Computed values

With r2SCAN, we obtain for an O atom (neighbours Ga at 1.85 Å (which has 3 O), In at 2.07 Å (6 O), In at 2.08 Å (5 O); 2.69 Å from the defect) at an O vacancy holding one H (charge +1; as H on metal; the missing O was bonded to 2 Ga and 1 Zn; nearest metals Ga at 1.8 Å, Zn at 2.0 Å, Ga at 2.8 Å, In at 2.9 Å and In at 3.4 Å) in amorphous InGaZnO4 (remark: not checked against measurements; a learned potential made the glass; includes a lasting rearrangement of the glass; without the cell's charged background, about 0.2 eV higher per unit of positive charge; with the core hole its sign may differ) an initial-state ΔBE(O 1s) vs. the O mean in the defect-free film of 0.27 eV and an initial-state ΔBE(O 1s) vs. the same atom without the defect of 0.15 eV.